First-principles data

r²SCAN+rVV10 predicts that Cd3PAt3 (space group Pm) has a mean Bader basin volume V_Bader of Cd of 24.3 Å^3, a mean Bader basin volume V_Bader of P of 30.5 Å^3 and a mean Bader basin volume V_Bader of At of 51.7 Å^3.
r²SCAN predicts that Ce(SH)2Br (space group P2_1/m) has a mean Bader basin volume V_Bader of Ce of 20.0 Å^3, a mean Bader basin volume V_Bader of H of 7.5 Å^3, a mean Bader basin volume V_Bader of S of 25.0 Å^3 and a mean Bader basin volume V_Bader of Br of 34.9 Å^3.
r²SCAN predicts that Hf5RhSb2 (space group I4/mcm) has a mean Bader basin volume V_Bader of Hf of 16.9 Å^3, a mean Bader basin volume V_Bader of Rh of 23.0 Å^3 and a mean Bader basin volume V_Bader of Sb of 29.4 Å^3.
r²SCAN gives Zr3Ti4 (space group P63/m) a mean Bader basin volume V_Bader of Zr of 22.1 Å^3 and a mean Bader basin volume V_Bader of Ti of 18.3 Å^3.
r²SCAN predicts that LaPt2In2 (space group P2_1/m) has a mean Bader basin volume V_Bader of La of 20.9 Å^3, a mean Bader basin volume V_Bader of Pt of 24.4 Å^3 and a mean Bader basin volume V_Bader of In of 19.1 Å^3.
r²SCAN+rVV10 gives PbHgO (space group P4/nmm) a mean Bader basin volume V_Bader of Pb of 23.4 Å^3, a mean Bader basin volume V_Bader of Hg of 31.2 Å^3 and a mean Bader basin volume V_Bader of O of 13.6 Å^3.
r²SCAN+rVV10 gives LaZnBi2 (space group P4/nmm) a mean Bader basin volume V_Bader of La of 23.9 Å^3, a mean Bader basin volume V_Bader of Zn of 18.3 Å^3 and a mean Bader basin volume V_Bader of Bi of 34.3 Å^3.
r²SCAN gives V4Cr3Fe2 (space group P-3m1) a mean Bader basin volume V_Bader of V of 11.2 Å^3, a mean Bader basin volume V_Bader of Cr of 13.4 Å^3 and a mean Bader basin volume V_Bader of Fe of 15.0 Å^3.
r²SCAN+rVV10 gives SrNiSb (space group P-6m2) a mean Bader basin volume V_Bader of Sr of 19.8 Å^3, a mean Bader basin volume V_Bader of Ni of 21.1 Å^3 and a mean Bader basin volume V_Bader of Sb of 34.0 Å^3.
r²SCAN predicts that MgZr5Zn6 (space group Immm) has a mean Bader basin volume V_Bader of Mg of 6.1 Å^3, a mean Bader basin volume V_Bader of Zr of 17.0 Å^3 and a mean Bader basin volume V_Bader of Zn of 21.1 Å^3.
r²SCAN predicts that GdB2C2 (space group P4/mbm) has a mean Bader basin volume V_Bader of Gd of 15.5 Å^3, a mean Bader basin volume V_Bader of B of 3.6 Å^3 and a mean Bader basin volume V_Bader of C of 14.8 Å^3.
r²SCAN predicts that Zr5Al2Sb (space group I4/mcm) has a mean Bader basin volume V_Bader of Zr of 18.7 Å^3, a mean Bader basin volume V_Bader of Al of 22.4 Å^3 and a mean Bader basin volume V_Bader of Sb of 31.0 Å^3.